At the HISS level, trigonal LaSc2NS2 in P-3m1 shows a lowest optical phonon frequency at Γ (imaginary shown as negative) of 110.1 cm⁻¹. According to v2-sregTM, monoclinic In4N3As in Pm has an electronic density of states near the Fermi level (within about 0.2 eV) of 0.091 states/eV per atom. According to HSE12s, hexagonal Re3SnGe2 in P6/mmm (at the lattice parameters of Mn3SnGe2) (remark: doubtful: it relaxed to a cell whose proportions differ from the given one's by over 8%) has an electronic density of states near the Fermi level (within about 0.2 eV) of 0.965 states/eV per atom. At the r2SCAN level, trigonal TaV3Zn2C2 in P3m1 shows a mass density of 8.117 g cm⁻³, an average distance from each atom to its closest neighbor of 2.206 Å, a cell parameter a of 2.965 Å, a length of lattice vector c of 13.12 Å and a mean distance d_avg of the 12 nearest atoms from the Zn site of 2.863 Å. At the HSE06 level, GeZr2TiO8 in Cmm2 (on the lattice of HfZr2TiO8) shows a calculated min. direct gap of 3.678 eV. According to HSE06, monoclinic Au6Sb3Te2Se in Cm has an electronic density of states near the Fermi level (within about 0.4 eV) of 0.332 states/eV per atom. According to PET-OMat-S (machine-learned potential), orthorhombic Ga2AlSb3 in Cmc21 has an average volume per atom of 30 Å3/atom. According to HSE12s+SOC, PtSi4C4Sn in P3m1 (+0.5% biaxial strain in the (11-20) plane) has an average volume per atom of 13 Å3/atom.